Q: What does RPBE//r²SCAN+rVV10 give for the reaction O-H* + POCl3 → O-POCl2* + HCl (first ligand exchange) on hydroxylated α-cristobalite SiO2(101) (single silanols, 4.9 OH/nm²) (simulation box cross-sectional area: 1.63 nm2) (remark: r2SCAN+rVV10 missed its lab check on barriers)?
A: The activation energy Ea measured from the adsorbed state is 1.95 eV, the barrier height measured from the separated reactants is 1.92 eV and the back-reaction barrier from the surface-bound products is 2.20 eV.

Q: What does HSE06-D3(BJ)//r²SCAN+rVV10 with a CCSD(T) cluster correction give for the reaction SnH3* + H* → SnH2* + H2(g) (elimination from an adsorbed fragment; the group's H leaves with the other site's H) at two bonded surface atoms (Ge-SnH3 and Ge-H) on otherwise hydrogen-terminated Ge(110) surface (slab model with a 1.36 nm² lateral cell) (remark: not checked against measurements)?
A: The activation energy is 1.76 eV and the reverse barrier height with respect to the products in their adsorbed state is 0.43 eV.

Q: What does rev-vdW-DF2//r²SCAN+rVV10 give for the reaction SiH3* → SiH2* + H* (further dissociation; following SiH3(NiPr2) → SiH3* + NiPr2*; the grafted Si is bonded to one N of the surface) on bare β-Si3N4(0001) (simulation box cross-sectional area: 1.50 nm2) (remark: not checked against measurements)?
A: The activation energy is 0.36 eV and the ΔE‡_rev is 0.17 eV.